{"compound": "NiCu3", "space_group": "R-3m, no. 166", "system": "substitutional Pt impurity at the Cu site (Pt_Cu) (site 3 of 4), 4.17% Pt-doped", "method": "DFT-r2SCAN", "lattice constant a [Å]": 2.516, "cell parameter along the c axis [Å]": 49.40, "average of the 12 shortest interatomic distances from the doping site [Å]": 2.554, "volume change per atom [%]": 1.447}
{"compound": "Ag2AlGaSSe3", "space_group": "P1, no. 1", "method": "WC", "electron effective mass m* [m₀]": 0.13}
{"compound": "MgCdZn6S8", "space_group": "P-42m, no. 111", "system": "neutral S vacancy (V_S) (next to 1 Mg and 3 Zn), 32-atom supercell", "method": "DFT-r2SCAN", "mean outward relaxation of the nearest neighbours around the defect [Å]": -0.190, "largest atomic shift in the host crystal [Å]": 0.694}
{"compound": "UWC2(001) surface", "space_group": "Pnma, no. 62", "system": "5.5 Å thick film", "method": "DFT-r2SCAN", "DOS within ~0.2 eV of EF [states/eV per atom]": 0.985}